DFT results

| compound | case | functional | remark | result |
|---|---|---|---|---|
| Ni at the coincidence-lattice interface between Rh(111) and Si-terminated 3C-SiC(111) | substituting for Rh 1.0 Å from the interface plane, one solute atom per 0.75 nm², matched at 4:3 surface cells, rotated by 30°, SiC strained by 0.7% and 0.7% | DFT (r2SCAN) | not checked against measurements; an idealized interface, with no sites tried inside the SiC | segregation energy from a substitutional site in bulk Rh (negative if bound) -0.10 eV |
| Cr segregant at the coincidence interface between Rh(111) and β-Si₃N₄(0001) | 1.56 nm² of interface per solute atom, surface cell ratio 25:3, relative rotation 30°, residual Si₃N₄ strain 2% / 2% | DFT-PBEsol | not checked against measurements; an idealized interface, with no sites tried inside the Si3N4 | segregation energy from a substitutional site in bulk Rh (negative if bound) (most stable site) -0.11 eV |
| Ag at the Σ9 (221)[1-10] symmetric tilt grain boundary in fcc Rh | substituting for Rh 3.6 Å from the boundary plane, one solute atom per 0.87 nm² | DFT (r2SCAN) | this method missed its lab check | segregation energy from a substitutional site in bulk Rh (negative if bound) -0.16 eV |
| interfacial Ru at coincident Rh(111)/Ti(0001) | solute on the most open Rh site, 1.00 nm² per solute atom, 16:13 surface-cell match, 13.9° rotation, Ti strain 1.6% and 1.6% | DFT (r2SCAN) | not checked against measurements; an idealized interface, with no sites tried inside the Ti; a lower structure may exist | segregation energy from a substitutional site in bulk Rh (negative if bound) 0.37 eV |